HfV2Rh9 (P-3m1) by optPBE-vdW → density of states within about 0.4 eV of the Fermi level 0.795 states/eV per atom, energy of mixing from VRh3 and HfRh3 in the Pm-3m structure 6.961 meV/atom
RhPt4Au4 (I4/mmm) by HSE → density of states within about 0.4 eV of the Fermi level 0.681 states/eV per atom, energy of mixing from Pt5Au4 and Rh5Au4 in the I4/mmm structure 8.001 meV/atom
Nb<sub>4</sub>V<sub>2</sub>CN<sub>5</sub> (P3m1) by DFT-LDA → density of states within about 0.4 eV of the Fermi level 0.372 states/eV per atom
Ni-Pt-Ag-Bi compound Ni<sub>2</sub>PtAg<sub>3</sub>Bi<sub>6</sub> (R-3), -1% (0001) biaxial strain by OFR2 → density of states within about 0.4 eV of the Fermi level 0.391 states/eV per atom
Ta-Nb-Cd-Ag compound Ta<sub>3</sub>Nb<sub>3</sub>Cd<sub>3</sub>Ag (Amm2) by optPBE-vdW → density of states within about 0.4 eV of the Fermi level 0.667 states/eV per atom
Mo<sub>2</sub>Pt<sub>2</sub>Se<sub>7</sub>Te (P3m1), in the unit cell of Zr<sub>2</sub>Pt<sub>2</sub>Se<sub>7</sub>Te by r²SCAN → density of states within about 0.4 eV of the Fermi level 0.365 states/eV per atom, spin polarisation near the Fermi level 78.83 %, largest spin moment on one atom 2.165 μB
Al<sub>6</sub>N<sub>2</sub>P<sub>2</sub>SbAs (P1) by r²SCAN → density of states within about 0.4 eV of the Fermi level 0.048 states/eV per atom
ordered Sn<sub>0.25</sub>Ge<sub>0.75</sub>Pb<sub>2</sub> (P3m1) by r²SCAN → density of states within about 0.4 eV of the Fermi level 0.229 states/eV per atom
B2 PdCu by DFT-LDA → density of states within about 0.4 eV of the Fermi level 1.109 states/eV per atom
Fe-Ir-Rh-Au compound Fe<sub>6</sub>Ir<sub>2</sub>RhAu<sub>3</sub> (C2/m) by HSE → density of states within about 0.4 eV of the Fermi level 0.261 states/eV per atom, spin polarisation near the Fermi level -41.35 %, largest spin moment on one atom 3.557 μB, energy of mixing from Fe2RhAu and Fe2IrAu in the P4/mmm structure -29.36 meV/atom
Nb<sub>3</sub>C<sub>2</sub>P (P6<sub>3</sub>/mmc) by GGA-PBEsol → density of states within about 0.4 eV of the Fermi level 0.448 states/eV per atom, shear modulus (Hill average) 158.8 GPa, Young's modulus (Hill average) 397.4 GPa, elastic constant C11 434.4 GPa, elastic constant C12 138.9 GPa, elastic constant C13 206.8 GPa
Sc-Ru-Li-Ag compound Sc<sub>3</sub>RuLiAg (I4/mmm) by HSE → density of states within about 0.4 eV of the Fermi level 0.569 states/eV per atom, shear modulus (Hill average) 36.37 GPa, Young's modulus (Hill average) 93.72 GPa, highest zone-centre vibration of the computed cell 375.0 cm⁻¹, energy of mixing from Sc3RuAg2 and Sc3RuLi2 in the P4/mmm structure -23.39 meV/atom, Poisson's ratio (Hill average) 0.288
TaNbW2Mo8 (P-1), +2.4% biaxial strain in the (100) plane, other dimensions held by r²SCAN → density of states within about 0.4 eV of the Fermi level 0.483 states/eV per atom, energy relative to the unstrained cell 33.23 meV/atom, mean in-plane stress, positive in tension 13.07 GPa
A15 Mo<sub>3</sub>Ir by DFT-LDA → density of states within about 0.4 eV of the Fermi level 1.070 states/eV per atom
Zr<sub>4</sub>Te<sub>4</sub>SSe<sub>3</sub> (Cm) by rVV10 → density of states within about 0.4 eV of the Fermi level 0.249 states/eV per atom, shear modulus (Hill average) 18.64 GPa, Young's modulus (Hill average) 46.28 GPa, Poisson's ratio (Hill average) 0.241, longitudinal speed of sound in a polycrystal 3.151 km/s, transverse speed of sound in a polycrystal 1.839 km/s
V-Fe-Co-Al compound V<sub>4</sub>Fe<sub>3</sub>Co<sub>3</sub>Al<sub>2</sub> (I4/mmm) by GGA-PBEsol → density of states within about 0.4 eV of the Fermi level 1.013 states/eV per atom, spin polarisation near the Fermi level 29.56 %, shear modulus (Hill average) 92.56 GPa, Young's modulus (Hill average) 243.2 GPa, highest zone-centre vibration of the computed cell 373.6 cm⁻¹, largest spin moment on one atom 1.242 μB
Ba2MgCdPt4In2 (C222) by rev-vdW-DF2 → density of states within about 0.4 eV of the Fermi level 0.488 states/eV per atom
lutetium tin oxide LuSnO<sub>2</sub> (C2/m) by r²SCAN → density of states within about 0.4 eV of the Fermi level 0.126 states/eV per atom, highest zone-centre vibration of the computed cell 571.0 cm⁻¹
CdSnSe2 (C2/m) by GGA-PBEsol → density of states within about 0.4 eV of the Fermi level 0.186 states/eV per atom
CoInO4 (P21/c) by rMS-RPBEl → density of states within about 0.4 eV of the Fermi level 0.364 states/eV per atom, spin polarisation near the Fermi level -91.91 %, largest spin moment on one atom 0.842 μB
lead nickel nitride Pb<sub>2</sub>NiN<sub>2</sub> (Fmmm) by r²SCAN → density of states within about 0.4 eV of the Fermi level 0.298 states/eV per atom, highest zone-centre vibration of the computed cell 702.9 cm⁻¹, largest spin moment on one atom 1.093 μB
calcium tantalum niobium phosphide Ca<sub>4</sub>TaNbP<sub>6</sub> (C2) by optB88-vdW → density of states within about 0.4 eV of the Fermi level 0.164 states/eV per atom
vanadium molybdenum aluminum carbide VMo<sub>2</sub>AlC<sub>2</sub> (P6<sub>3</sub>/mmc), in the unit cell of TiMo<sub>2</sub>AlC<sub>2</sub> by LAK → density of states within about 0.4 eV of the Fermi level 0.610 states/eV per atom
In<sub>6</sub>NPSb<sub>4</sub> (Pmm2) by GGA-PBEsol → density of states within about 0.4 eV of the Fermi level 0.132 states/eV per atom, shear modulus (Hill average) 21.97 GPa, Young's modulus (Hill average) 57.77 GPa, Poisson's ratio (Hill average) 0.315, longitudinal speed of sound in a polycrystal 3.731 km/s, transverse speed of sound in a polycrystal 1.940 km/s